Computed values

We ran r2SCAN ΔSCF on a complex of an Al-on-Zn substitution and a Li-on-Zn substitution in B4 ZnO (charge 0, atom: Li with 4 O at 1.94 to 2.10 Å, part of the defect) (remark: such values missed their lab check, which had only other elements) and found that its Li 1s BE shift referenced to the lithium-on-zinc defect with charge -1 is 0.58 eV, its initial-state component of the Li 1s XPS chemical shift, referenced to lithium substituting for zinc in the -1 charge state is 0.55 eV and its Li 1s XPS shift due to final-state effects (referenced to lithium substituting for zinc in the -1 charge state) is 0.03 eV.